First-principles data

pair of neutral S and Ir atoms in vacuum, lowest electronic state found, positive if the Ir end is positive | scalar-relativistic r2SCAN | electric dipole moment μ(r = 0.7 Å): 0.73 D | electric dipole moment μ(r = 0.8 Å): 2.58 D | electric dipole moment μ(r = 0.9 Å): -1.11 D | electric dipole moment μ(r = 1 Å): -0.39 D | electric dipole moment μ(r = 1.1 Å): 0.15 D | electric dipole moment μ(r = 1.2 Å): -0.29 D
gaseous [Ga(NMe2)]2 | PBE0-D3(BJ) | dipole moment of the molecule, μ: 0.57 D | HOMO eigenvalue: -4.99 eV | calculated HOMO/LUMO gap, ΔE_H-L: 3.57 eV | ZPE: 426.9 kJ/mol | absolute entropy at 298 K (standard state): 465 J/(mol K) | harmonic ν̃ of the most intense IR band: 2975 cm-1
gaseous CuCp | PBE0-D3(BJ) | dipole moment of the molecule, μ: 2.35 D | HOMO eigenvalue: -5.68 eV | calculated HOMO/LUMO gap, ΔE_H-L: 3.53 eV | ZPE: 216.4 kJ/mol | absolute entropy at 298 K (standard state): 303 J/(mol K) | harmonic ν̃ of the most intense IR band: 784 cm-1
gaseous [AlMe2(vinyl)]2 | PBE0-D3(BJ) | dipole moment of the molecule, μ: 0.26 D | HOMO eigenvalue: -7.38 eV | calculated HOMO/LUMO gap, ΔE_H-L: 6.04 eV | ZPE: 599.9 kJ/mol | absolute entropy at 298 K (standard state): 542 J/(mol K) | harmonic ν̃ of the most intense IR band: 712 cm-1